First-principles data

[r2SCAN+rVV10] monoclinic CaLa₂YSe₄ [No. 10]: elastic constant (C11) = 121 GPa, elastic constant (C12) = 36.1 GPa, elastic constant (C13) = 58.3 GPa, elastic constant (C22) = 121 GPa, elastic constant (C23) = 58.7 GPa, elastic constant (C33) = 103 GPa